Simulation summary

## β-Ga2O3 (C2/m), S on O's site next to a vacancy of O, charge +1, spin 1/2, on the O site with 3 Ga at a mean 1.91 Å and the O site with 3 Ga at a mean 1.91 Å, about C1 symmetry, nucleus: Ga with 5 O at 1.93 to 2.09 Å and 1 S at 2.37 Å, 4.5 Å from the atom with the most spin
r2SCAN on HSE06 geometries results
remark: this charge is never the stable one
⁶⁹Ga quadrupolar coupling constant C_Q: 6.41 MHz
∫(ρ↑ − ρ↓) dV over the atom's Voronoi cell: 0.018 electrons